Simulation summary

Within r2SCAN meta-GGA, a neutral O interstitial defect (O_i) in Hg2Zn4SeTe5 (P3m1) (36-atom cell) is found to have a calculated largest energy gap near the Fermi level of 0.362 eV and a calculated energy separation between the highest filled and lowest empty states of 0.362 eV.

A neutral Ga antisite on the In site (Ga_In) (site 1 of 2) in In2GaAs3 (P2_1) (24-atom cell) was studied in HISS, where its calculated largest energy gap near the Fermi level equals 0.796 eV and its calculated energy separation between the highest filled and lowest empty states equals 0.796 eV.